First-principles data

We ran PBE+U on LiV6O15F (Amm2, no. 38) and found that its atomic volume is 12.4 Å³ per atom.
We ran PBEsol on Ga2AlP2As (P3m1, no. 156) (at 2 GPa) and found that its lowest optical-branch frequency at the BZ center (negative for an imaginary mode) is 64.15 1/cm and its mean high-frequency relative permittivity is 10.30.
When Ga2PAs (P3m1, no. 156) is calculated with GLLB-SC, the m_e* is 0.18 m₀.
When GeSc2Se2Te2 (R3m, no. 160) (at 1 GPa) is calculated with PBE+D3(BJ), the relative change in volume ΔV/V_0 is -3.452 %.
We ran HSE06@PBE on PbCaZrSnO6 (F-43m, no. 216) and found that its calculated band gap is 4.82 eV.
We ran r2SCAN+D3(BJ) on InGaTe2 (P3m1, no. 156) and found that its calculated band gap is 0.62 eV.
When GaB3N2Sb2 (Pmm2, no. 25) is calculated with rev-vdW-DF2, the ΔE_f is 0.55 eV/atom.
We ran PW91 on rutile vanadium(IV) oxide (P4_2/mnm, no. 136) and found that its magnetic moment per atom is 0.33 μ_B/atom.